DFT results

transition-state theory on ωB97M(2)//PBE0-D3(BJ) run on the gas-phase reaction Zn(OEt)2 + H2O → Zn(OH)(OEt) + EtOH (remark: not checked against measurements; the saddle lies below the separated products; the reactants first form a complex; the barrier from the reactants' complex may be much higher) finished: log10 of the rate per molecule in s⁻¹ under 100 Pa of the co-reactant (200 °C) = 4.2, log10 of the rate per molecule in s⁻¹ under 100 Pa of the co-reactant (300 °C) = 3.8, log10 of the rate per molecule in s⁻¹ under 100 Pa of the co-reactant (400 °C) = 3.6
transition-state theory on ωB97M(2)//PBE0-D3(BJ) run on gas-phase reaction W(NMe2)6 + NH3 → W(NH2)(NMe2)5 + HNMe2 (remark: not checked against measurements; the barrier from the reactants' complex may be much higher) finished: log10 of the rate per molecule in s⁻¹ under 100 Pa of the co-reactant (200 °C) = -26.6, log10 of the rate per molecule in s⁻¹ under 100 Pa of the co-reactant (300 °C) = -21.6, log10 of the rate per molecule in s⁻¹ under 100 Pa of the co-reactant (400 °C) = -18.1
transition-state theory on PBE0-D3(BJ) run on gas-phase reaction AlH3(NMe3) + HF → AlH2F(NMe3) + H2 (remark: not checked against measurements; the reactants first form a complex; the barrier from the reactants' complex may be much higher) finished: log10 of the rate per molecule in s⁻¹ under 100 Pa of the co-reactant (200 °C) = 3.9, log10 of the rate per molecule in s⁻¹ under 100 Pa of the co-reactant (300 °C) = 3.7, log10 of the rate per molecule in s⁻¹ under 100 Pa of the co-reactant (400 °C) = 3.6
transition-state theory on ωB97M(2)//ωB97M-V run on gas-phase reaction TiH4 + H2S → TiH3(SH) + H2 (remark: not checked against measurements; the reactants first form a complex; a lower saddle may have been missed; the barrier from the reactants' complex may be much higher; at the collision or kT/h limit) finished: log10 of the rate per molecule in s⁻¹ under 100 Pa of the co-reactant (200 °C) = 6.9, log10 of the rate per molecule in s⁻¹ under 100 Pa of the co-reactant (300 °C) = 6.9, log10 of the rate per molecule in s⁻¹ under 100 Pa of the co-reactant (400 °C) = 6.8
transition-state theory on ωB97M-V//PBE0-D3(BJ) run on the gas-phase reaction Ir(MeCp)(chd) + HF → IrF(chd) + MeCpH, chd: 1,3-cyclohexadiene (remark: not checked against measurements; the saddle lies below the separated products; the barrier from the reactants' complex may be much higher) finished: log10 of the rate per molecule in s⁻¹ under 100 Pa of the co-reactant (200 °C) = -12.5, log10 of the rate per molecule in s⁻¹ under 100 Pa of the co-reactant (300 °C) = -9.9, log10 of the rate per molecule in s⁻¹ under 100 Pa of the co-reactant (400 °C) = -8.0
transition-state theory on ωB97M-V//PBE0-D3(BJ) run on the gas-phase reaction IrF5 + H2 → IrHF4 + HF (remark: not checked against measurements; oxidative addition wasn't searched) finished: log10 of the rate per molecule in s⁻¹ under 100 Pa of the co-reactant (200 °C) = 2.6, log10 of the rate per molecule in s⁻¹ under 100 Pa of the co-reactant (300 °C) = 2.7, log10 of the rate per molecule in s⁻¹ under 100 Pa of the co-reactant (400 °C) = 2.8
transition-state theory on ωB97M-V//PBE0-D3(BJ) run on gas-phase reaction V(OtBu)4 + NH3 → V(NH2)(OtBu)3 + tBuOH (remark: not checked against measurements; the barrier from the reactants' complex may be much higher) finished: log10 of the rate per molecule in s⁻¹ under 100 Pa of the co-reactant (200 °C) = -7.4, log10 of the rate per molecule in s⁻¹ under 100 Pa of the co-reactant (300 °C) = -5.7, log10 of the rate per molecule in s⁻¹ under 100 Pa of the co-reactant (400 °C) = -4.4
transition-state theory on ωB97M-V//PBE0-D3(BJ) run on gas-phase reaction Y(EtCp)3 + NH3 → Y(EtCp)2(NH2) + EtCpH (remark: not checked against measurements; the saddle lies below the separated products; the barrier from the reactants' complex may be much higher) finished: log10 of the rate per molecule in s⁻¹ under 100 Pa of the co-reactant (200 °C) = -5.1, log10 of the rate per molecule in s⁻¹ under 100 Pa of the co-reactant (300 °C) = -3.8, log10 of the rate per molecule in s⁻¹ under 100 Pa of the co-reactant (400 °C) = -2.9
transition-state theory on ωB97M-V//PBE0-D3(BJ) run on gas-phase reaction WO2Br2 + NH3 → WO2Br(NH2) + HBr (remark: not checked against measurements; the barrier from the reactants' complex may be much higher) finished: log10 of the rate per molecule in s⁻¹ under 100 Pa of the co-reactant (200 °C) = -4.9, log10 of the rate per molecule in s⁻¹ under 100 Pa of the co-reactant (300 °C) = -3.5, log10 of the rate per molecule in s⁻¹ under 100 Pa of the co-reactant (400 °C) = -2.6
transition-state theory on r2SCAN-D4//PBE0-D3(BJ) run on gas-phase reaction Sb(SiMe3)3 + HF → Sb(SiMe3)2F + SiHMe3 (remark: not checked against measurements; the barrier from the reactants' complex may be much higher) finished: log10 of the rate per molecule in s⁻¹ under 100 Pa of the co-reactant (200 °C) = -15.2, log10 of the rate per molecule in s⁻¹ under 100 Pa of the co-reactant (300 °C) = -11.9, log10 of the rate per molecule in s⁻¹ under 100 Pa of the co-reactant (400 °C) = -9.6
transition-state theory on r2SCAN-D4//PBE0-D3(BJ) run on gas-phase reaction Ti(C5Me5)(OMe)3 + NH3 → Ti(C5Me5)(NH2)(OMe)2 + MeOH (remark: not checked against measurements; the saddle lies below the separated products; the barrier from the reactants' complex may be much higher) finished: log10 of the rate per molecule in s⁻¹ under 100 Pa of the co-reactant (200 °C) = -4.5, log10 of the rate per molecule in s⁻¹ under 100 Pa of the co-reactant (300 °C) = -3.4, log10 of the rate per molecule in s⁻¹ under 100 Pa of the co-reactant (400 °C) = -2.6
transition-state theory on ωB97M(2)//ωB97M-V run on the gas-phase reaction IrCl3 + H2 → IrHCl2 + HCl (remark: not checked against measurements; oxidative addition wasn't searched) finished: log10 of the rate per molecule in s⁻¹ under 100 Pa of the co-reactant (200 °C) = 0.7, log10 of the rate per molecule in s⁻¹ under 100 Pa of the co-reactant (300 °C) = 1.4, log10 of the rate per molecule in s⁻¹ under 100 Pa of the co-reactant (400 °C) = 1.9